Computed values

dissociation of adsorbed SiC into C* and Si* on Ru(10-15)
functional: RPBE//rev-vdW-DF2
transition-state energy relative to the adsorbed reactant: 0.16 eV

surface reaction cyclo[CCCH(O)CHCHCH](ads) → cyclo[CCCCH(O)CHCH](ads) + H(ads) on Mo(321)
functional: RPBE//rev-vdW-DF2
transition-state energy relative to the adsorbed reactant: 1.05 eV

the reaction TiBr3* → TiBr2* + Br* on N/Ti-terminated TiN(100)
functional: rev-vdW-DF2
remark: this method missed its lab check
transition-state energy relative to the adsorbed reactant: 0.73 eV

the reaction CH3CHCHCH2* → CH2CHCHCH2* + H* on Ir(211)
functional: RPBE//rev-vdW-DF2
transition-state energy relative to the adsorbed reactant: 0.48 eV

*BHCl → *BH + *Cl over Rh(211)
functional: rev-vdW-DF2
remark: this method missed its lab check
transition-state energy relative to the adsorbed reactant: 0.22 eV

decomposition of chemisorbed or physisorbed Al(CH3)2F to surface-bound Al(CH3)2 and F on Al/Ni-terminated NiAl(110)
functional: rev-vdW-DF2
remark: this method missed its lab check; the top lies below the separated reactants or products
transition-state energy relative to the adsorbed reactant: 0.53 eV
apparent activation barrier, referenced to the gas-phase reactant: -0.74 eV